Simulation summary

SiCl adsorbed on the Rh (211) facet by rev-vdW-DF2 => shortest adsorbate-to-substrate Si–Rh bond distance 2.37 Å, length of the Si–Cl bond in the adsorbed state 2.08 Å